Calculated properties

- Ti$_2$Pd$_3$Te$_8$Se$_2$ (P3m1), neutral antisite Te on the Pd sublattice (site 3 of 3), 45-atom supercell: r2SCAN+rVV10+SOC DOS within ~0.4 eV of E$_F$ 0.529 states/eV per atom
- Sc$_5$TiRu$_6$ (Cmmm), neutral missing Ru atom (next to 6 Ru, 7 Sc and 1 Ti), 36-atom supercell: DFT-PBEsol DOS within ~0.4 eV of E$_F$ 0.781 states/eV per atom
- TiTa$_2$V$_3$C$_3$ (P3m1), N substitutional on C (site 2 of 3), doped with 8.33% nitrogen: TASK DOS within ~0.4 eV of E$_F$ 0.475 states/eV per atom
- Sc$_4$IrCu$_2$Zn (R-3m), neutral missing Zn atom, 32-atom cell, μ$_i$ = μ$_i$(pure element): hybrid DFT (HSE06) (remark: doubtful: it includes the strain energy of another functional's geometry) defect formation energy 1.37 eV
- Cs$_2$K$_2$TeSe (Imma): SCAN computed band-gap energy 2.46 eV
- CuAuIn$_4$ (I422): DFT-PBEsol average volume per atom 20.4 Å^3/atom
- Y8Sn5Bi (I-4), neutral H interstitial, 28-atom cell, from the pure elements: DFT-PBEsol defect formation energy -0.42 eV
- NbMn (Pm-3m): hybrid DFT (HSE06) DOS within ~0.4 eV of E$_F$ 0.265 states/eV per atom